First-principles data

monoclinic ZrO₂ in P2₁/c, substitutional La on the Zr site, charge 0, spin 1/2, about C1 symmetry, nucleus: O with 1 O at 2.10 Å and 4 Zr at 2.21 to 2.47 Å, 2.1 Å from the atom with the most spin by HSE06 (remark: a lower, rearranged state exists) → a_iso(¹⁷O) -73.3 MHz, ¹⁷O dipolar hyperfine coupling T (A∥ = a_iso + 2T) -73.8 MHz, e²qQ/h for ¹⁷O -7.25 MHz, asymmetry parameter η 0.04, Voronoi atomic spin population ρ 0.457 electrons, spin-up minus spin-down s occupation in the atom's PAW sphere 0.012 electrons
amorphous phase of In-Ga-Zn-O with 1:1:4 cation stoichiometry, Zn atom (neighbours O at 1.92, 2.01 and 2.01 Å; H at 1.66 Å; nearest metal Zn at 2.57 Å; 1.66 Å from the defect) at interstitial H (charge -1; as H on metal; nearest metals Zn at 1.7 Å, Zn at 1.8 Å, Zn at 2.4 Å, Zn at 2.6 Å and Zn at 2.6 Å) by r2SCAN ΔSCF (remark: not checked against measurements; a learned potential made the glass; usually not the lowest form at this charge; without the cell's charged background, about 0.2 eV higher per unit of positive charge) → ΔBE(Zn 2p) relative to the Zn mean in the defect-free film 0.21 eV
bare Cu(110), reaction SiMe3(NMe2) → SiMe3* + NMe2* (SiMe3(NMe2) = (dimethylamino)trimethylsilane), 1.08 nm² cell, gas at 10 Pa by transition-state theory on rev-vdW-DF2//r2SCAN+rVV10 (remark: this method missed its lab check on sticking probabilities; a lower path may exist; with estimated vibrations) → lg(k/s⁻¹) for the reaction starting from the adsorbed state, 250 °C -1.8
SiH₂Cl₂ adsorbed on θ-TaN(0001) terminated by a complete layer of NH at the sites of the next N, coverage 1.12 per nm², intact by r2SCAN+rVV10 (remark: an idealized termination) → minimum nonbonded Cl(ads)···H(surf) distance 2.79 angstrom, largest Δd(Si-Cl) on adsorption 0.004 angstrom, largest Δd(Si-H) on adsorption 0.001 angstrom
bare amorphous InGaZnO4, N atom (in C6H15InN; bonded to 3 C and In) of reacted (3-dimethylaminopropyl)dimethylindium (split into C6H15InN (on O) and CH3 (on In)), coverage 0.86 per nm² by PBEsol ΔSCF on r2SCAN+rVV10 geometries (remark: not checked against measurements; one small patch, and a learned potential made the glass; other products may be lower) → core-level N 1s binding-energy shift (relative to N bonded to 3 C and In in gaseous InMe2(dmp)) 0.18 eV
the aqueous cleavage of the Si-O bond of Si(OH)3-OSiH3 (a cluster model of SiO2) by water (helped by acetic acid), 3 further explicit waters, etchant at 1 mol/L, associative path by PBE0-D3(BJ)/SMD//B3LYP-D4 (remark: this method missed its lab check; the change with temperature is unreliable) → log10(k_Eyring/s⁻¹) per bond at 80 °C with 1 mol/L etchant -0.1
an isolated pair of neutral Cu and Mo atoms, lowest electronic state found, relative to the separate atoms by scalar-relativistic Hartree-Fock (remark: not checked against measurements) → pair interaction energy at an interatomic distance of 1.3 Å 34.04 eV, pair interaction energy at an interatomic distance of 1.4 Å 23.17 eV, pair interaction energy at an interatomic distance of 1.5 Å 16.12 eV, pair interaction energy at an interatomic distance of 1.6 Å 11.07 eV, pair interaction energy at an interatomic distance of 1.8 Å 5.299 eV, pair interaction energy at an interatomic distance of 2 Å 2.492 eV
gas-phase dissociative ionization e⁻ + ZnEt(SH) → Zn(SH)⁺ + C2H5 + 2 e⁻ by CCSD(T)//ωB97X-D3(BJ) (remark: not checked against measurements) → thermochemical threshold at 0 K 11.13 eV
the gas-phase insertion NbBr5 + SiCl2 → Nb(SiBrCl2)Br4 by ωB97X-D3(BJ) → Hirshfeld charge on Nb in the product 0.50 e, Hirshfeld charge on Si in the product 0.17 e
fluorinated m-HfO₂(1̄11), F areal density 18.3 × 10¹⁴ cm⁻², ligand transfer F* + TiCl4 → Cl* + TiFCl3, which hands Cl to a top Hf atom (originally bonded to 5 F and 3 O), 1.31 nm² cell by r2SCAN+rVV10 (remark: the ligand ends on another atom; the starting site has a lower form; the surface is metastable, as it has a lower form) → Cl-Hf distance in the product between the atoms that were meant to bond 4.22 Å
Ta at the [0001] Σ13 (314̄0) symmetric tilt grain boundary in hcp Ru, one solute atom per 0.83 nm² by r²SCAN (remark: only its sign was checked against measurements; the host has moments that may be an artifact) → solute-induced change in the work of separation per solute atom in the Rice-Wang model, lowest-energy site on either fracture surface (negative = embrittling) 0.44 eV, change in the Griffith work of interfacial separation due to the solute (most stable site on either fracture surface) 0.08 J/m²
fluorine atom adsorbed on the clean (100) facet of TaC, coverage 0.78 per nm² by rev-vdW-DF2 (remark: the same calculation in r2SCAN+rVV10 missed its lab check) → adsorption energy, negative when adsorption is favourable -5.49 eV, adsorption energy E_ads, with ½ E(F₂) as the adsorbate reference -4.30 eV